DFT results

Task: estimate the PBEsol result for tetragonal Cu8P in #139.
Answer: volume 11.4 Å³/atom